First-principles data

[r2SCAN with HSE06 band edges] rhombohedral Lu6WO12 in R-3, Va_O center, Wyckoff position 18f (0.03, 0.22, 0.4) (remark: further charges may be stable): charge-state transition level (2+/+) referenced to the VBM = 3.23 eV, charge-state transition level (2+/+) under the CBM = 1.08 eV